crystal & case & functional & remark & shortest Ge-Cu distance from the solute [Å] & Bader charge of the Ge solute [e] & Voronoi volume of the Ge solute [Å³] \\
\hline
Ge segregated at the Σ5 (310)[001] symmetric tilt grain boundary in fcc Cu & most stable solute configuration, Γ = 1/0.81 atoms/nm² & r²SCAN & - & 2.30 & -0.05 & 12.4 \\
Ge at the coincidence interface of Cu(111) with β-Si3N4(0001) & most stable site, one solute atom per 0.50 nm², matched at 9:1 surface cells, rotated by 0°, Si3N4 strained by -0.3% and -0.3% & r²SCAN & an idealized interface, with no sites tried inside the Si3N4 & 2.50 & -0.03 & 13.2 \\